DFT results

[TASK on r2SCAN geometries] P6_3mc GaN with a substitutional Be_Ga concentration of 9.2×10²⁰ cm⁻³ (2.08% of Ga sites), periodic charge-neutral doping, pristine r2SCAN lattice constants, SOC not included (remark: the same calculation in HSE06 missed its lab check): upward shift of the absorption onset energy = 0.234 eV, hole optical mass = 1.44 m0, unscreened free-carrier plasma energy = 0.936 eV
[optB88-vdW//rev-vdW-DF2] reaction Co(acac)* → Co(CH3C(O)CHC(CH2)O)* + H* on Co/Si-terminated CoSi(100), acac: acetylacetonate (remark: this method puts whole depositions too far uphill): ΔE_rxn (species adsorbed separately) = 0.21 eV